First-principles data

[GGA-PBEsol] CuSn2 (Fm-3m), (110) surface, 11.3 Å thick layer: electron work function = 4.35 eV
[GGA-PBEsol] Ba2MgAu6Si (R-3m), (11-20) surface, 6.7 Å thick layer: electron work function = 4.14 eV